When calcium-ferrite-type CaGa$_2$O$_4$ (No. 62) (at 300 K) is calculated with r2SCAN meta-GGA, the cubic forces at classical thermal displacements percent of harmonic is 14, the four phonon percent of heat carrying phonons scattering is 4 and the tunnelling percent of conductivity is 9. When CsNi(CN)$_2$Cl (No. 139) is calculated with r2SCAN meta-GGA, the rms displacement at 298 K (Cs, c) is 0.209 Å, the rms displacement at 298 K (Cs, perpendicular to c) is 0.166 Å, the rms displacement at 298 K (Ni, c) is 0.160 Å, the rms displacement at 298 K (Ni, perpendicular to c) is 0.089 Å, the rms displacement at 298 K (C, c) is 0.159 Å and the rms displacement at 298 K (C, perpendicular to c) is 0.106 Å. When ordered RbI$_{0.5}$Br$_{0.375}$Cl$_{0.125}$ (No. 166) is calculated with r2SCAN+rVV10, the rms displacement along one axis at 0 K (Rb) is 0.058 Å, the rms displacement along one axis at 0 K (I) is 0.053 Å, the rms displacement along one axis at 0 K (Br) is 0.059 Å and the rms displacement along one axis at 0 K (Cl) is 0.073 Å. We ran r2SCAN+U on Mn$_2$Mo$_3$O$_8$ (No. 186) (remark: without LO-TO splitting) and found that its highest zone-center phonon is 825 cm-1. When mobile electrons in BaS$_2$ (No. 15) is calculated with r2SCAN with spin–orbit coupling, the Seebeck coefficient at 900 K (doping 1e+18 per cm³) is -769 μV/K, the Seebeck coefficient at 900 K (doping 1e+19 per cm³) is -570 μV/K, the Seebeck coefficient at 900 K (doping 1e+20 per cm³) is -372 μV/K and the Seebeck coefficient at 900 K (doping 1e+21 per cm³) is -169 μV/K. When LaBS3 (Pna21) (at 300 K) is calculated with r2SCAN meta-GGA, the lattice thermal conductivity within one 100 nm grain (a) is 0.85 W/(m K), the lattice thermal conductivity within one 100 nm grain (b) is 1.2 W/(m K) and the lattice thermal conductivity within one 100 nm grain (c) is 1.5 W/(m K). We ran r2SCAN meta-GGA on Ba$_2$Cu$_2$O$_5$ (No. 33) and found that its isochoric specific heat at 298 K is 0.376 J/(g K). When Ta$_2$RuPtSn$_2$ (No. 122) (at 600 K) is calculated with r2SCAN meta-GGA, the frequency below which heat is carried in 100 nm grains (50%) is 67 cm-1 and the frequency below which heat is carried in 100 nm grains (90%) is 133 cm-1. When K(IF5)2(HF2) (I4/mcm) is calculated with r2SCAN meta-GGA (remark: has imaginary modes; without LO-TO splitting), the highest zone-center phonon is 1351 cm-1. We ran r2SCAN meta-GGA on Hf$_4$Co$_7$Ge$_6$ (No. 229) and found that its vibrational free energy (50 K) is 35 meV/atom, its vibrational free energy (100 K) is 32 meV/atom, its vibrational free energy (200 K) is 16 meV/atom, its vibrational free energy (298 K) is -11 meV/atom, its vibrational free energy (600 K) is -135 meV/atom and its vibrational free energy (1000 K) is -358 meV/atom. When ZnGaAlS4 (I-4) is calculated with r2SCAN meta-GGA, the mean on site force constant (Zn) is 108 N/m, the mean on site force constant (Ga) is 191 N/m, the mean on site force constant (Al) is 207 N/m and the mean on site force constant (S) is 159 N/m. We ran HSE06 with spin–orbit coupling on mobile electrons in Ca$_4$Hf$_4$O$_{11}$ (No. 6) and found that its Seebeck coefficient at 900 K (doping 1e+18 per cm³) is -660 μV/K, its Seebeck coefficient at 900 K (doping 1e+19 per cm³) is -463 μV/K, its Seebeck coefficient at 900 K (doping 1e+20 per cm³) is -270 μV/K and its Seebeck coefficient at 900 K (doping 1e+21 per cm³) is -116 μV/K.